{"formula": "γ-TiH", "sg": "P42/mmc", "case": "-1.5% biaxial strain in the (001) plane", "xc": "DFT (PBE)", "remark": "without LO-TO splitting", "highest optical phonon frequency at Γ [1/cm]": 1445}